We ran r²SCAN+SOC on Ti4GaC2P [P-6m2, hexagonal] and found that its density of states within about 0.2 eV of the Fermi energy is 0.473 states/eV per atom.

We ran rMS-RPBEl on Pb2Ge3C [Cm, monoclinic] (at 6 GPa) and found that its density of states within about 0.2 eV of the Fermi energy is 0.113 states/eV per atom.